DFT results

| Formula | Space group | Theory | Magnetization M [Bohr magnetons per atom] |
|---|---|---|---|
| orthorhombic CuNa₂Sb | Cmcm | r2SCAN+rVV10 | 0.00 |